{"compound": "free pair of neutral calcium and germanium atoms", "system": "lowest-lying state found, rV(r)/(Z_1Z_2) in atomic units", "method": "scalar-relativistic r2SCAN", "remark": "not checked against measurements", "interatomic screening function at 0.2 Å separation": 0.254, "interatomic screening function at 0.25 Å separation": 0.194, "interatomic screening function at 0.3 Å separation": 0.150, "interatomic screening function at 0.35 Å separation": 0.120, "interatomic screening function at 0.4 Å separation": 0.0982, "interatomic screening function at 0.45 Å separation": 0.0805}
{"compound": "free pair of neutral nitrogen and magnesium atoms", "system": "lowest-lying state found, rV(r)/(Z_1Z_2) in atomic units", "method": "scalar-relativistic r2SCAN", "remark": "not checked against measurements", "interatomic screening function at 1.3 Å separation": 0.00711, "interatomic screening function at 1.4 Å separation": 0.00424, "interatomic screening function at 1.5 Å separation": 0.00206, "interatomic screening function at 1.6 Å separation": 0.000610, "interatomic screening function at 1.8 Å separation": -0.000764, "interatomic screening function at 2 Å separation": -0.00157}
{"compound": "an isolated pair of neutral Ni and Cu atoms", "system": "lowest electronic state found, the interaction energy over the bare nuclei's repulsion", "method": "scalar-relativistic r2SCAN", "remark": "not checked against measurements", "interatomic screening function at 0.25 Å separation": 0.183, "interatomic screening function at 0.3 Å separation": 0.142, "interatomic screening function at 0.35 Å separation": 0.113, "interatomic screening function at 0.4 Å separation": 0.0881, "interatomic screening function at 0.45 Å separation": 0.0677, "interatomic screening function at 0.5 Å separation": 0.0527}
{"compound": "free pair of neutral magnesium and palladium atoms", "system": "lowest-lying state found, rV(r)/(Z_1Z_2) in atomic units", "method": "scalar-relativistic r2SCAN", "remark": "not checked against measurements", "interatomic screening function at 1.8 Å separation": 7.8e-05, "interatomic screening function at 2 Å separation": -0.000309, "interatomic screening function at 2.2 Å separation": -0.000483}
{"compound": "free pair of neutral iron and technetium atoms", "system": "lowest-lying state found, rV(r)/(Z_1Z_2) in atomic units", "method": "scalar-relativistic r2SCAN", "remark": "not checked against measurements", "interatomic screening function at 0.6 Å separation": 0.0368, "interatomic screening function at 0.7 Å separation": 0.0231, "interatomic screening function at 0.8 Å separation": 0.0146}
{"compound": "free pair of neutral beryllium and neon atoms", "system": "lowest-lying state found, rV(r)/(Z_1Z_2) in atomic units", "method": "scalar-relativistic r2SCAN", "remark": "not checked against measurements", "interatomic screening function at 2 Å separation": 0.00207, "interatomic screening function at 2.2 Å separation": 0.00146, "interatomic screening function at 2.4 Å separation": 0.000970, "interatomic screening function at 2.6 Å separation": 0.000608, "interatomic screening function at 2.8 Å separation": 0.000361, "interatomic screening function at 3 Å separation": 0.000200}
{"compound": "free pair of neutral potassium and gold atoms", "system": "lowest-lying state found, rV(r)/(Z_1Z_2) in atomic units", "method": "scalar-relativistic r2SCAN", "remark": "not checked against measurements", "interatomic screening function at 0.3 Å separation": 0.120, "interatomic screening function at 0.35 Å separation": 0.0939, "interatomic screening function at 0.4 Å separation": 0.0742, "interatomic screening function at 0.45 Å separation": 0.0590, "interatomic screening function at 0.5 Å separation": 0.0476, "interatomic screening function at 0.6 Å separation": 0.0321}
{"compound": "free pair of neutral boron and krypton atoms", "system": "lowest-lying state found, rV(r)/(Z_1Z_2) in atomic units", "method": "scalar-relativistic r2SCAN", "remark": "not checked against measurements", "interatomic screening function at 1.5 Å separation": 0.00329, "interatomic screening function at 1.6 Å separation": 0.00244, "interatomic screening function at 1.8 Å separation": 0.00138, "interatomic screening function at 2 Å separation": 0.000786, "interatomic screening function at 2.2 Å separation": 0.000434, "interatomic screening function at 2.4 Å separation": 0.000223}
{"compound": "free pair of neutral selenium and silver atoms", "system": "lowest-lying state found, rV(r)/(Z_1Z_2) in atomic units", "method": "scalar-relativistic r2SCAN", "remark": "not checked against measurements", "interatomic screening function at 0.3 Å separation": 0.127, "interatomic screening function at 0.35 Å separation": 0.0996, "interatomic screening function at 0.4 Å separation": 0.0804, "interatomic screening function at 0.45 Å separation": 0.0643, "interatomic screening function at 0.5 Å separation": 0.0509, "interatomic screening function at 0.6 Å separation": 0.0334}
{"compound": "free pair of neutral aluminum and selenium atoms", "system": "lowest-lying state found, rV(r)/(Z_1Z_2) in atomic units", "method": "scalar-relativistic r2SCAN", "remark": "not checked against measurements", "interatomic screening function at 0.5 Å separation": 0.0707, "interatomic screening function at 0.7 Å separation": 0.0330, "interatomic screening function at 0.8 Å separation": 0.0227, "interatomic screening function at 0.9 Å separation": 0.0161, "interatomic screening function at 1 Å separation": 0.0117, "interatomic screening function at 1.1 Å separation": 0.00862}
{"compound": "free pair of neutral lithium and zinc atoms", "system": "lowest-lying state found, rV(r)/(Z_1Z_2) in atomic units", "method": "scalar-relativistic r2SCAN", "remark": "not checked against measurements", "interatomic screening function at 2.2 Å separation": 0.000251, "interatomic screening function at 2.4 Å separation": -0.000200, "interatomic screening function at 2.6 Å separation": -0.000448}
{"compound": "an isolated pair of neutral He and Te atoms", "system": "lowest electronic state found, the interaction energy over the bare nuclei's repulsion", "method": "scalar-relativistic r2SCAN", "remark": "not checked against measurements", "interatomic screening function at 0.35 Å separation": 0.146, "interatomic screening function at 0.4 Å separation": 0.119, "interatomic screening function at 0.45 Å separation": 0.0985, "interatomic screening function at 0.5 Å separation": 0.0828, "interatomic screening function at 0.6 Å separation": 0.0600, "interatomic screening function at 0.7 Å separation": 0.0435}
{"compound": "an isolated pair of neutral Ar and Lu atoms", "system": "lowest electronic state found, the interaction energy over the bare nuclei's repulsion", "method": "scalar-relativistic r2SCAN", "remark": "not checked against measurements", "interatomic screening function at 1.3 Å separation": 0.00301, "interatomic screening function at 1.4 Å separation": 0.00225, "interatomic screening function at 1.5 Å separation": 0.00168, "interatomic screening function at 1.6 Å separation": 0.00125, "interatomic screening function at 1.8 Å separation": 0.000679, "interatomic screening function at 2 Å separation": 0.000368}
{"compound": "free pair of neutral nitrogen and vanadium atoms", "system": "lowest-lying state found, rV(r)/(Z_1Z_2) in atomic units", "method": "scalar-relativistic r2SCAN", "remark": "not checked against measurements", "interatomic screening function at 0.1 Å separation": 0.501, "interatomic screening function at 0.125 Å separation": 0.438, "interatomic screening function at 0.15 Å separation": 0.385, "interatomic screening function at 0.2 Å separation": 0.298, "interatomic screening function at 0.25 Å separation": 0.231, "interatomic screening function at 0.3 Å separation": 0.183}
{"compound": "an isolated pair of neutral N and Xe atoms", "system": "lowest electronic state found, the interaction energy over the bare nuclei's repulsion", "method": "scalar-relativistic r2SCAN", "remark": "not checked against measurements", "interatomic screening function at 0.5 Å separation": 0.0724, "interatomic screening function at 0.6 Å separation": 0.0498, "interatomic screening function at 0.7 Å separation": 0.0354, "interatomic screening function at 0.8 Å separation": 0.0260, "interatomic screening function at 0.9 Å separation": 0.0192, "interatomic screening function at 1 Å separation": 0.0136}
{"compound": "free pair of neutral aluminum and gallium atoms", "system": "lowest-lying state found, rV(r)/(Z_1Z_2) in atomic units", "method": "scalar-relativistic r2SCAN", "remark": "not checked against measurements", "interatomic screening function at 1.8 Å separation": 0.000386, "interatomic screening function at 2 Å separation": -0.000219, "interatomic screening function at 2.2 Å separation": -0.000537}
{"compound": "an isolated pair of neutral F and Ar atoms", "system": "lowest electronic state found, the interaction energy over the bare nuclei's repulsion", "method": "scalar-relativistic r2SCAN", "remark": "not checked against measurements", "interatomic screening function at 0.8 Å separation": 0.0282, "interatomic screening function at 0.9 Å separation": 0.0188, "interatomic screening function at 1 Å separation": 0.0129, "interatomic screening function at 1.1 Å separation": 0.00909, "interatomic screening function at 1.2 Å separation": 0.00661, "interatomic screening function at 1.3 Å separation": 0.00486}
{"compound": "free pair of neutral argon and chromium atoms", "system": "lowest-lying state found, rV(r)/(Z_1Z_2) in atomic units", "method": "scalar-relativistic r2SCAN", "remark": "not checked against measurements", "interatomic screening function at 0.2 Å separation": 0.267, "interatomic screening function at 0.25 Å separation": 0.211, "interatomic screening function at 0.3 Å separation": 0.166, "interatomic screening function at 0.35 Å separation": 0.132, "interatomic screening function at 0.4 Å separation": 0.106, "interatomic screening function at 0.45 Å separation": 0.0857}
{"compound": "free pair of neutral fluorine and zirconium atoms", "system": "lowest-lying state found, rV(r)/(Z_1Z_2) in atomic units", "method": "scalar-relativistic r2SCAN", "remark": "not checked against measurements; r2SCAN's free Zr atom has a configuration that isn't the lowest in CCSD(T)", "interatomic screening function at 1.4 Å separation": 0.000112, "interatomic screening function at 1.5 Å separation": -0.000820, "interatomic screening function at 1.6 Å separation": -0.00148}
{"compound": "free pair of neutral palladium and gold atoms", "system": "lowest-lying state found, rV(r)/(Z_1Z_2) in atomic units", "method": "scalar-relativistic r2SCAN", "remark": "not checked against measurements", "interatomic screening function at 0.4 Å separation": 0.0620, "interatomic screening function at 0.45 Å separation": 0.0485, "interatomic screening function at 0.5 Å separation": 0.0385, "interatomic screening function at 0.6 Å separation": 0.0254, "interatomic screening function at 0.7 Å separation": 0.0170, "interatomic screening function at 0.8 Å separation": 0.0114}
{"compound": "free pair of neutral scandium and strontium atoms", "system": "lowest-lying state found, rV(r)/(Z_1Z_2) in atomic units", "method": "scalar-relativistic r2SCAN", "remark": "not checked against measurements", "interatomic screening function at 0.25 Å separation": 0.186, "interatomic screening function at 0.3 Å separation": 0.147, "interatomic screening function at 0.35 Å separation": 0.119, "interatomic screening function at 0.4 Å separation": 0.0941, "interatomic screening function at 0.45 Å separation": 0.0749, "interatomic screening function at 0.5 Å separation": 0.0609}
{"compound": "free pair of neutral calcium and rubidium atoms", "system": "lowest-lying state found, rV(r)/(Z_1Z_2) in atomic units", "method": "scalar-relativistic r2SCAN", "remark": "not checked against measurements", "interatomic screening function at 0.6 Å separation": 0.0434, "interatomic screening function at 0.7 Å separation": 0.0319, "interatomic screening function at 0.8 Å separation": 0.0239, "interatomic screening function at 0.9 Å separation": 0.0179, "interatomic screening function at 1 Å separation": 0.0132, "interatomic screening function at 1.1 Å separation": 0.0101}
{"compound": "free pair of neutral neon and strontium atoms", "system": "lowest-lying state found, rV(r)/(Z_1Z_2) in atomic units", "method": "scalar-relativistic r2SCAN", "remark": "not checked against measurements", "interatomic screening function at 0.2 Å separation": 0.267, "interatomic screening function at 0.25 Å separation": 0.211, "interatomic screening function at 0.3 Å separation": 0.166, "interatomic screening function at 0.35 Å separation": 0.132, "interatomic screening function at 0.4 Å separation": 0.106, "interatomic screening function at 0.45 Å separation": 0.0877}
{"compound": "free pair of neutral helium and cesium atoms", "system": "lowest-lying state found, rV(r)/(Z_1Z_2) in atomic units", "method": "scalar-relativistic r2SCAN", "remark": "not checked against measurements", "interatomic screening function at 0.1 Å separation": 0.464, "interatomic screening function at 0.125 Å separation": 0.402, "interatomic screening function at 0.15 Å separation": 0.354, "interatomic screening function at 0.2 Å separation": 0.282, "interatomic screening function at 0.25 Å separation": 0.225, "interatomic screening function at 0.3 Å separation": 0.181}